DFT results

According to DFT-r2SCAN, the Ge_Si× defect (next to 3 C) in ordered Si₂.₅Ge₀.₅C₂ in Cm (30 atoms/cell) has a mean outward shift of the defect site's first shell of neighbours of 0.070 Å and a largest shift of a host atom of 0.075 Å.
According to DFT-PBE, the V_Cr× defect in C15 Cr₂Nb (24 atoms/cell) has a mean outward shift of the defect site's first shell of neighbours of -0.076 Å and a largest shift of a host atom of 0.076 Å.
At the DFT-PBE level, the V_Pt× defect (12-fold site) in AlAuP₂Pt₁₀ in Pmmm (28 atoms/cell) shows a mean outward shift of the defect site's first shell of neighbours of -0.056 Å and a largest shift of a host atom of 0.244 Å.
According to DFT-PBEsol, the Ca_Sr× defect (site 2 of 2) in ordered Sr₀.₈Ca₀.₂Cl₂ in Immm (30 atoms/cell) has a mean outward shift of the defect site's first shell of neighbours of -0.068 Å and a largest shift of a host atom of 0.069 Å.
At the DFT-r2SCAN level, the Vac_Cu× defect in sulvanite-type copper vanadium selenide (32 atoms/cell) shows a mean outward shift of the defect site's first shell of neighbours of -0.070 Å and a largest shift of a host atom of 0.075 Å.
According to DFT-PBEsol, a neutral Ta-on-Sn antisite in Ba2TaSnO6 in P4/mmm (40-atom cell) has a mean outward shift of the defect site's first shell of neighbours of -0.074 Å and a largest shift of a host atom of 0.158 Å.
According to rev-vdW-DF2, the Te_Pt× defect in PtSnTe₄ in P2/m (24 atoms/cell) has a mean outward shift of the defect site's first shell of neighbours of 0.311 Å and a largest shift of a host atom of 0.377 Å.
At the DFT-r2SCAN level, the V_Ge× defect (next to 3 Ge and 1 Si) in GeSi₂ in C2/m (72 atoms/cell) shows a mean outward shift of the defect site's first shell of neighbours of -0.214 Å and a largest shift of a host atom of 0.277 Å.
At the rev-vdW-DF2 level, a neutral Ge-on-Sn antisite in SnGeO2 in P4/nmm (32-atom cell) shows a mean outward shift of the defect site's first shell of neighbours of -0.063 Å and a largest shift of a host atom of 0.063 Å.
According to DFT-r2SCAN, the V_N× defect (site 1 of 4) in Al₃N₂P in P3m1 (36 atoms/cell) has a mean outward shift of the defect site's first shell of neighbours of 0.023 Å and a largest shift of a host atom of 0.186 Å.
According to DFT-r2SCAN, the V_Hf× defect (next to 6 N) in C₃Hf₅N₂ in R3̄m (30 atoms/cell) has a mean outward shift of the defect site's first shell of neighbours of 0.159 Å and a largest shift of a host atom of 0.166 Å.
According to DFT-PBEsol, the Si_Sn× defect (site 2 of 2) in Ge₅Si₅Sn₂ in P1 (36 atoms/cell) has a mean outward shift of the defect site's first shell of neighbours of -0.173 Å and a largest shift of a host atom of 0.179 Å.